{"formula": "Si vacancy near the interface of coherently strained Si0.5Ge0.5 on a Si(001) substrate", "case": "7.5 Å into the Si from interface 1, Si coordination 4", "xc": "HSE06", "remark": "one site in one model", "net spin magnetic moment in charge state +1 [μ_B]": 1, "nearest Si–Si spacing across the vacancy for q = +1 [Å]": 3.14, "maximum on-site spin moment from Hirshfeld partitioning, on Si, charge state +1 [μ_B]": 0.44}
{"formula": "Mo_Si near the amorphous SiO2/MoS2 monolayer heterointerface", "case": "site in the amorphous SiO2 film, 6.9 Å off interface 2, CN = 4 (O)", "xc": "HSE06+D3(BJ)", "remark": "one site in one model", "net spin magnetic moment in charge state -1 [μ_B]": 1, "Mo–O bond length, the shortest bond of the Mo atom, in charge state -1 [Å]": 1.672, "IAO partial charge on Mo (charge state -1) [e]": 1.35, "maximum on-site spin moment from Hirshfeld partitioning, on Mo, charge state -1 [μ_B]": 0.85}